[r²SCAN] orthorhombic Sc4As3Te [Cmmm, no. 65], Mo_Sc defect (next to 5 As and 1 Te), 1 out of 16: ΔE_sub = 4.12 eV
[GGA-PBEsol] trigonal LuAgTe2 [P-3m1, no. 164]: E_form = -0.82 eV/atom
[HSE] tetragonal Co2PtNi (100) surface [I4/mmm, no. 139], film 7.2 angstroms in thickness: average DOS within approximately ±0.2 eV of the Fermi level = 0.268 states/eV per atom, spin polarisation near the Fermi level = -24.80 %, maximum local spin moment = 2.306 μB
[r2SCAN+SOC] tetragonal ordered IrIn0.5Ga0.5 [P4/mmm, no. 123]: average DOS within approximately ±0.4 eV of the Fermi level = 0.316 states/eV per atom